Simulation summary

Calculations on the band of the bend of OH bonded to In and Zn (the lower in wavenumber of 2 such; one mode per cell) at the reacting site before the step O-H* + AlMe3 → O-AlMe2* + CH4 on amorphous InGaZnO4 with 6.9 OH per nm² (1.2 nm² cell) with DFT (PBEsol) (remark: such values missed their lab check in r2SCAN+rVV10; one small patch, and a learned potential made the glass; less sure, as it couples to atoms that were held) yield a band position (harmonic approximation) of 680 cm⁻¹.

Calculations on a gain peak (mostly the O-H stretch of weakly hydrogen-bonded OH bonded to two Al) in the infrared difference spectrum (after less before, reacting groups only, field normal to the surface, 20 cm-1 line width) of the step O-H* + Hf(MeCp)2Me(OMe) → O-Hf(MeCp)2(OMe)* + CH4 on (0001)-oriented α-Al2O3 with a hydroxylated surface (15.3 bridging OH sites/nm²) (1.4 nm² cell) with r2SCAN+rVV10 (remark: such values missed their lab check in r2SCAN+rVV10; the product may have lower forms) yield a band position (harmonic approximation) of 3795 cm⁻¹.

Calculations on the band of the free N-H stretch of hydrogen-bonded NH2 bonded to Si (the lower in wavenumber of 2 such; one mode per cell) at the reacting site before the step N-H* + N-Hf(NH2)3* → (N)2Hf(NH2)2* + NH3 (earlier: HfCl4 binds at N-H and loses Cl as HCl, then NH3 replaces the grafted group's Cl with NH2, releasing HCl (three times)) on β-Si3N4(0001) covered with NH2 (6.0 nm⁻²) and NH (6.0 nm⁻²) (1.5 nm² cell) with r2SCAN+rVV10 (remark: such values missed their lab check in r2SCAN+rVV10) yield a band position (harmonic approximation) of 3522 cm⁻¹ and a harmonic wavenumber after deuteration (H → D) of 2583 cm⁻¹.

With DFT (PBEsol), we obtain for the band of the antisymmetric deformation of CH3 bonded to C (2 modes per cell) at the reacting site after the step O-MoCl4* + AlEt3 → O-MoEtCl3* + AlEt2Cl (earlier: MoCl5 binds at O-H and loses Cl as HCl) on hydroxylated α-cristobalite SiO2(101) (single silanols, 4.9 OH/nm²) (1.6 nm² cell) (remark: such values missed their lab check in r2SCAN+rVV10; another conformer than in r2SCAN+rVV10; the product may have lower forms) a harmonic band position averaged over modes with intensities as weights of 1410 cm⁻¹.

Calculations on the hydrogen-hydrogen pair (H_i–H_i) in ferroelectric orthorhombic HfO2 (charge -2, C1 symmetry, local vibrational mode: the 4th highest of 6) with DFT (r2SCAN) yield a harmonic wavenumber ν̃ of 1310 cm⁻¹ and a harmonic frequency with both H atoms of the defect replaced by D of 949 cm⁻¹.

With PBEsol at r2SCAN's lattice, we obtain for the silicon-vacancy pair (SiLa–VO) in A-type La2O3 (charge +3, at a 4-fold site of O, 6-fold site of O and a 4-fold site of O, C1 symmetry, local vibrational mode: the highest of 4) (remark: its lab check passed, but had no case like this) a harmonic wavenumber ν̃ of 818 cm⁻¹.

Calculations on the band of the Si-N stretch of NH2 bonded to Si (2 modes per cell) on amorphous Si2N2O with 1.7 NH2, 3.4 OH and 3.4 NH per nm² (1.2 nm² cell) with r2SCAN+rVV10 (remark: such values missed their lab check in r2SCAN+rVV10; one small patch, and a learned potential made the glass) yield a harmonic band position averaged over modes with intensities as weights of 884 cm⁻¹.

With rev-vdW-DF2, we obtain for the band of the bend of CH bonded to two C and Co (mixed with the C-C stretch of CH bonded to two C and Co; the 3rd highest in wavenumber of 6 such; 2 modes per cell) at the reacting site after the step CoCp(CO)2 → Co(C5H5)(CO)* + CO* on bare Ru(0001) (1.0 nm² cell) (remark: such values missed their lab check in r2SCAN+rVV10; the product may have lower forms) a harmonic band position averaged over modes with intensities as weights of 1039 cm⁻¹.

Calculations on a loss peak (mostly the N-H stretch of weakly hydrogen-bonded NH bonded to three Ga) in the infrared difference spectrum (after less before, reacting groups only, field normal to the surface, 20 cm-1 line width) of the step N-H* + HfCl4 → N-HfCl3* + HCl on GaN(10-10) fully covered with Ga–NH2 and N–H groups (one adsorbate per top-layer Ga or N) (1.0 nm² cell) with r2SCAN+rVV10 (remark: the product may have lower forms) yield a band position (harmonic approximation) of 3329 cm⁻¹.

Calculations on the band of the bend of SiH bonded to Ge and two Si (2 modes per cell) at the reacting site after the step SiH2* → SiH* + H* (bridging neighbouring atoms of two dimers in one row (Ge and Ge)) on otherwise clean Si(001)-2×1 (2.4 nm² cell) with rev-vdW-DF2 (remark: the product may have lower forms) yield a harmonic band position averaged over modes with intensities as weights of 596 cm⁻¹.

Calculations on the band of the antisymmetric deformation of CH3 bonded to N (mixed with the antisymmetric deformation of CH3 bonded to Si; the lower in wavenumber of 2 such; 2 modes per cell) at the reacting site after the step SiMe3(NMe2) → SiMe3* + NMe2* on clean Ag(111) surface (1.2 nm² cell) with r2SCAN+rVV10 (remark: such values missed their lab check in r2SCAN+rVV10; the product may have lower forms) yield a harmonic band position averaged over modes with intensities as weights of 1425 cm⁻¹ and a harmonic wavenumber after deuteration (H → D) of 1027 cm⁻¹.

With HSE06 at r2SCAN's lattice, we obtain for the germanium-nitrogen pair (GeIn–NO) in bixbyite In2O3 in Ia-3, No. 206 (charge +3, C1 symmetry, local vibrational mode: the 2nd highest of 2, mainly a stretch of Ge-N) (remark: its lab check passed, but had no case like this) a harmonic wavenumber ν̃ of 696 cm⁻¹.